Simulation summary

* BiGaMg4 [R-3m], Al_Mg center (10-fold site), 1 out of 16: PET-OMat-S (machine-learned potential) ΔE_sub 0.47 eV
* ZrS (zirconium monosulfide), slab cut parallel to the (110) plane, ~8 Å thick, outermost S replaced by O: GGA-PBEsol workfunction 2.74 eV
* K5CsCl6 [C2/m], Te_Cl center (next to 6 K), with 5.56% tellurium: mBJ (remark: doubtful) total spin moment ms of the cell 1 Bohr magnetons, maximum local spin moment 0.488 Bohr magnetons
* SnGeSeTe [Pmc21], isolated sheet, layer count 2: GGA-PBEsol (remark: doubtful) EA 3.68 eV
* Al6N5P [P3m1], P_N^{×} center (site 1 of 5), 36 atoms per supercell, pure elements as reference: GGA-PBEsol E_form 2.99 eV
* ZnMnBr4 [P2/m], isolated sheet, layer count 2: HSE EA 3.53 eV
* NiPt [C2/m], (100) surface, 8.7 Å film: GGA-PBEsol net spin moment 0.57 μ_B/atom
* Sn3GeO4, isolated sheet: DFT-LDA (remark: doubtful) EA 3.38 eV